r²SCAN ΔSCF on r²SCAN+rVV10 geometries run on CoSi₂(111) without adsorbates, its outer trilayer consisting of one Co plane between two Si planes, surface Co atom (bonded to 7 Si, and to O of the adsorbate; 0.5 Å below the adsorbate-free surface's top heavy atom) beside reacted CF3COOH (split into OH (on Co and Si) and C2F3O (on Co and Si)), surface coverage 0.91 nm⁻² (remark: its lab check passed, but had no case like this; its calibration, in a metal, may not carry over; other products may be lower) finished: core-level Co 2p3/2 binding energy (from the Fermi level, calibrated to one measured line) = 778.22 eV
r²SCAN+rVV10 with PBEsol's Born charges and ε∞ run on perovskite SrTiO₃ with 1 Ti replaced by Hf in a supercell of 4 formula units, (001) film, +2% biaxial strain, space group P1, pseudocubic axes with a ≤ b, single domain, T = 0 K, constant strain (remark: this method missed its lab check; for one orientation of the dopants; seems to include a switch that may be irreversible; the cell is polar, so this may be a frozen ferroelectric's response; omits the quantum motion that keeps real SrTiO3 non-polar) finished: permittivity between fields of ±1 MV/cm (normal to the film) = 146, polarization induced by 1 MV/cm (normal to the film, in the stiffer sense) = 5.65 μC/cm², energy density stored at 1 MV/cm (normal to the film, in the stiffer sense) = 2.51 J/cm³
transition-state theory on optB88-vdW//r²SCAN+rVV10 run on clean copper (111) surface, H2O adsorbed on a full inhibitor layer of benzotriazole (bound by benzotriazole → C6H4N3* + ½ H2; 4.7 per nm²), A = 1.48 nm², P = 10 Pa (remark: r2SCAN+rVV10 missed its lab check on layers' densities and losses; includes a rearrangement of the surface) finished: log10 of the equilibrium fractional coverage by the intact molecule, ignoring reactions (250 °C) = -9.5
LAK on r²SCAN geometries run on amorphous multicomponent oxide with In, Ga and Zn cations in a mole ratio of 1:3:6, Zn atom (bonded to 4 O; 2.35 Å from the defect) at interstitial H (charge -1; as a hydroxyl; nearest metals Zn at 2.4 Å, Zn at 2.4 Å, Zn at 2.6 Å, Zn at 2.7 Å and In at 2.7 Å) (remark: such values missed their lab check; a learned potential made the glass; it may ionize in a larger cell; metals trap two of the electrons, and in HSE06 such forms are almost never as stable as charge +1) finished: quadrupole coupling C_Q of ⁶⁷Zn = 10.6 MHz